Task: estimate the HSE06 result for aluminium sulfide (Al2S3) (space group No. 167).
Answer: theoretical band-gap energy 3.37 eV
Experimentally, Al2S3 (wurtzite) has a band gap of 4.1 eV (298 K).

Q: What does r2SCAN give for Ac2H3As3O9 (space group No. 62)?
A: The formation energy is -1.88 eV/atom.